{"compound": "Na2CaMg3Al2S8", "space_group": "P1", "method": "r2SCAN", "theoretical density [g/cc]": 2.06, "decomposition energy ΔE_d (compound minus competing phases) [meV atom⁻¹]": 53, "cohesive energy E_c [eV/atom]": 4.10}
{"compound": "K3Pb5ThF17", "space_group": "Pm", "method": "r2SCAN", "E_f [eV/atom]": -3.0}
{"compound": "Ge3Te2Se", "space_group": "Cm", "method": "r2SCAN+rVV10", "E_f [eV/atom]": -0.1}
{"compound": "ordered Mg0.5Cd0.5I2", "space_group": "I-4", "method": "r2SCAN+rVV10", "mean atomic volume [Å³ per atom]": 40}
{"compound": "W15Te6Se10S14", "space_group": "P-6", "method": "r2SCAN with independent particles and HSE06's gap, where absorption reaches 1 per μm", "photon energy at α = 1 × 10⁴ cm⁻¹ [eV]": 1.16}
{"compound": "silver magnesium tin telluride (Ag2MgSnTe4)", "space_group": "I-4", "method": "r2SCAN+rVV10", "theoretical density [g/cc]": 5.46, "decomposition energy ΔE_d (compound minus competing phases) [meV atom⁻¹]": 35, "cohesive energy E_c [eV/atom]": 3.05}
{"compound": "copper indium sulfide (CuInS2)", "space_group": "Pmc2_1", "system": "temperature: 300", "observed": "CuInS2 (chalcopyrite, I-42d): thermal conductivity = 0.037 W/(cm K)", "method": "HSE06", "phonon thermal conductivity in the direction of highest conductivity at 300 K from HSE06 Boltzmann transport calculations [W m-1 K-1]": 9.62, "average isotopically pure lattice thermal conductivity at 300 K (BTE, HSE06) [W m-1 K-1]": 8.80, "four-phonon contribution to the total scattering rate of heat-carrying phonons at 300 K (HSE06) [%]": 21, "phonon MFP at 50% of cumulative κ_L at 300 K from the HSE06 Boltzmann transport equation [nm]": 250.2, "lattice thermal conductivity κ_a at 300 K (Boltzmann transport, HSE06 hybrid functional) [W m-1 K-1]": 9.62, "lattice thermal conductivity along the b axis at 300 K from the Boltzmann transport equation with HSE06 [W m-1 K-1]": 7.43}
{"compound": "Ti3SnO", "space_group": "Cmcm", "method": "r2SCAN", "shear modulus of elasticity [GPa]": 48, "Young's modulus (Y) [GPa]": 130}